crystal & space group & case & functional & remark & result \\
\hline
melilite-type Y$_2$Be$_2$GeO$_7$ & - & (201) face, outermost layer 2 O, subsurface O, from the bulk band edges & HSE06 & - & electron affinity (EA) 1.13 eV \\
Y3CuSnS7 & P63 & (10-10) surface, ending in S over S and Y, from the bulk band edges & HSE06 & - & electron affinity (EA) 3.65 eV \\
cubic platinum & Fm$\bar{3}$m, cubic & neutral monovacancy ($\mathrm{V_{Pt}}$), platinum-rich environment & r2SCAN & - & formation energy before geometry optimization 0.96 eV; change in net magnetisation 0.0 μB \\
zinc-blende gallium(III) arsenide & F$\bar{4}$3m, cubic & Ga–As defect pair ($\mathrm{Ga_{As}}$–$\mathrm{As_{Ga}}$) & r2SCAN & - & metastable transition level ε(−/2−) measured from the VBM 0.72 eV \\
AgCd2AlO4 & I-42m & Cd on Ag's site & r²SCAN with HSE06 band edges & Its formation energy is below zero at every Fermi level, so either the crystal takes up this defect in bulk, or a competing phase that would limit it isn't listed & transition level ε(+/0) measured from the VBM 1.34 eV; transition level ε(+/0) measured down from the CBM 0.02 eV \\
monoclinic BaMn(PO$_4$)F$_2$ & P2$_1$/c, monoclinic & (12$\bar{1}$) face, outermost layer F, subsurface F (out of OF), O, 2 Mn and O, from the bulk band edges & HSE06 & - & electron affinity (EA) 4.49 eV \\
alpha-germanium monoselenide & - & Li on the Ge site ($\mathrm{Li_{Ge}}$), Δμ at the growth limit of lowest defect ΔH$_f$ & r²SCAN+rVV10 with HSE06 band edges & - & midgap formation energy 0.27 eV \\
La4ZnIn3 & P4/mmm & (001) surface, ending in In over La, In, La and Zn and, on the other side, ending in La over In, La and Zn & r2SCAN & - & average surface energy 1.14 J m-2; mean tensile surface stress τ (in-plane average) 0.5 N/m \\
orthorhombic ordered Hg$_{0.5}$Cd$_{0.5}$Se & Pmn2$_1$, orthorhombic & (100) face, outermost layer HgCdSe$_2$, subsurface HgCdSe$_2$, from the bulk band edges & HSE06 & - & electron affinity (EA) 5.24 eV \\
Sc$_x$Sr$_{1-x}$Ge (x = 0.233) & Cmcm, orthorhombic & random solid solution & r2SCAN & - & E$_{mix}$ 102.9 meV/atom; interaction parameter Ω 1.151 eV per shared site; mass per unit volume 4.69 g/cc; relative volume of mixing ΔV$_{mix}$/V$_{Vegard}$ 1.2 % \\
hexagonal silver cobaltite & P6$_3$/mmc, hexagonal & N on the O site ($\mathrm{N_{O}}$), 4f (1/3, 2/3, z) with z = 0.16 & HSE06 & - & transition level ε(0/−) measured from the VBM 1.04 eV; transition level ε(0/−) measured down from the CBM 1.72 eV \\
luzonite-type Ga$_{0.75}$Al$_{0.25}$As & - & As vacancy ($\mathrm{V_{As}}$) & r²SCAN with HSE06 band edges & - & ZPL of the conduction-band-to-defect transition (initial charge state 0) 0.83 eV; E$_{rel}$ (e⁻ capture at q = 0) 0.56 eV; average phonon energy for electron capture in charge state 0 13 meV; Huang–Rhys factor S (lower bound, electron capture, q = 0) 41.7; classical energy barrier to non-radiative electron capture by the defect in charge state 0 0.03 eV \\
Ta$_2$GaC MAX phase & - & dilute-limit Si incorporation & r2SCAN & it replaces Ga; with a chemical potential of -0.21 eV for the replaced atom & dissolution energy from the elemental solute 0.01 eV \\
tetragonal zinc carbodiimide & I$\bar{4}$2d, tetragonal & - & r²SCAN with HSE06 band edges & - & p-type doping limit above the VBM 1.35 eV; n-type pinning energy below the conduction band minimum 0.80 eV \\
monoclinic HfO2 & P21/c & In on Hf's site next to Sr on Hf's site & HSE06 & - & metastable transition level ε(2−/3−) measured from the VBM 1.67 eV; metastable transition level ε(2−/3−) measured down from the CBM 4.01 eV \\
trigonal tungsten sulfide selenide & P$\bar{3}$m1, trigonal & (0001) face, outermost layer Se, subsurface W & r²SCAN+rVV10 & - & E$_{cleav}$ 25.2 meV Å⁻²; average surface stress (f$_{xx}$ + f$_{yy}$)/2 (positive in tension) 0.0 N/m \\
cubic Y$_6$In$_2$O & Fm$\bar{3}$m, cubic & (111) face, outermost layer O, subsurface Y$_3$In & r2SCAN & - & electron work function 3.44 eV \\
orthorhombic Cd$_2$ZnSe$_2$S & Cmc2$_1$, orthorhombic & - & r²SCAN+rVV10 with HSE06 band edges & - & p-type doping limit above the VBM -0.25 eV; n-type pinning energy below the conduction band minimum -0.55 eV \\
hexagonal La2O3 & P-3m1 & Ge on La's site next to Ge on La's site & PBE0 & some electrons of Ge_La–Ge_La(-4) may be the host's own; Ge_La–Ge_La(-4) may not be converged; the host may rearrange around Ge_La–Ge_La(-4) & binding energy of the complex ($\mathrm{Ge_{La}}$ (q = -3) + $\mathrm{Ge_{La}}$ (q = -1) ⇌ ($\mathrm{Ge_{La}}$–$\mathrm{Ge_{La}}$) (q = -4), energy released on pairing) -0.04 eV \\
iridarsenite (iridium diarsenide) & - & (010) face, outermost layer As, subsurface Ir & r2SCAN & - & energy of filled surface states above the top of the valence band 0.50 eV; E$_{CBM}$ − E$_{SS}$ (lowest unoccupied surface state) 0.25 eV; average surface stress (f$_{xx}$ + f$_{yy}$)/2 (positive in tension) 0.3 N/m \\
tetragonal ZrCuSiP & P4/nmm, tetragonal & dilute-limit Sr incorporation & r2SCAN & it replaces Zr & ΔH$_{soln}$ (at solute saturation) 2.47 eV; solute-induced volume change 13.5 Å³ per solute atom \\
cubic zirconium tungstate & P2$_1$3, cubic & O vacancy ($\mathrm{V_{O}}$), crystallographic site 4a located at 0.48, 0.48, 0.48 & r²SCAN with HSE06 band edges & further charges may be stable & ZPL (h⁺ capture at q = +1) 3.32 eV; lattice reorganization energy λ (h⁺ capture, initial q = +1) 1.18 eV; average phonon energy for hole capture in charge state +1 99 meV; lower limit of the Huang-Rhys parameter for hole capture at q = +1 11.9; classical barrier height E$_b$ for nonradiative h⁺ capture at q = +1 0.97 eV; peak photon energy emitted if hole capture by the +1 charge state is radiative 2.14 eV \\
monoclinic cadmium formate dihydrate & P2$_1$/c, monoclinic & (100) face, outermost layer HO$_2$, subsurface C, from the bulk band edges & r²SCAN+rVV10 & - & electron affinity (EA) 2.19 eV \\
rhombohedral La$_6$MoO$_{12}$ & R$\bar{3}$, rhombohedral & Ce on the La site ($\mathrm{Ce_{La}}$), Δμ at the growth limit of lowest defect ΔH$_f$ & r²SCAN with HSE06 band edges & further charges may be stable & ΔE$_f$(q = +1) with the Fermi energy at the VBM -2.56 eV \\